Compound, Space group, Functional, Volume per atom [Å3/atom]
RbCa(OH)3, P1, r2SCAN+rVV10, 12.6